Calculated properties

1. low-density a-InGaZnO4 model with ρ = 5.53 g·cm⁻³, O atom (bonded to 1 In and 3 Zn; 2.58 Å from the defect) at an O vacancy holding one H (charge -1; as H on metal; the missing O was bonded to 1 Ga and 2 Zn; nearest metals Ga at 1.6 Å, Zn at 2.4 Å, Zn at 2.8 Å, Zn at 3.3 Å and Ga at 3.3 Å): r²SCAN (remark: not checked against measurements; a learned potential made the glass; metals trap two of the electrons, and in HSE06 such forms are almost never as stable as charge +1; without the cell's charged background, about 0.2 eV higher per unit of positive charge; with the core hole its sign may differ) initial-state O 1s core-level binding energy shift relative to the O average in the defect-free film -0.20 eV, ΔEB(O 1s, initial state) with respect to the same site in the defect-free cell 0.20 eV